{"formula": "Sc2In3BN6", "sg": "Cm", "xc": "PET-OMat-S (machine-learned potential)", "remark": "without LO-TO splitting", "highest zone-center phonon frequency [cm⁻¹]": 1169}
{"formula": "HgMg₂STe₂", "sg": "P3m1", "xc": "GGA-PBE", "density [g/cm³]": 4.766, "mean distance to the nearest neighbour [Å]": 2.660, "lattice constant a [Å]": 4.456, "lattice constant c [Å]": 10.87, "mean distance from the Mg site to its first shell of neighbours [Å]": 2.638}
{"formula": "MoS₂Se₂Ta", "sg": "P3m1", "xc": "revTPSS", "density of states within about 0.2 eV of the Fermi level [states/eV per atom]": 0.430}
{"formula": "MnNiSSe", "sg": "Pmc2₁", "case": "uniaxial [100] strain of +0.5%", "xc": "LDA", "density of states within about 0.2 eV of the Fermi level [states/eV per atom]": 0.424, "spin polarisation near the Fermi level [%]": 77.79, "largest spin moment on one atom [μB]": 3.612}
{"formula": "InSc₃N₄ (indium scandium nitride)", "sg": "Pmm2", "case": "+1% biaxial strain parallel to (001)", "xc": "r²SCAN", "longest distance from Sc to its first shell of neighbours [Å]": 2.300, "strain normal to the (001) plane [%]": -1.155}
{"formula": "FeNbS4", "case": "sheet", "xc": "LDA", "remark": "not the ground state", "work function [eV]": 5.80}
{"formula": "GeO₃Ti", "sg": "Pm3̄m", "xc": "GGA-PBEsol", "volume [Å³ per atom]": 11.3}
{"formula": "Ni6CrO8", "sg": "R-3m", "xc": "PBE+U", "net magnetic moment [μB per atom]": 0.13}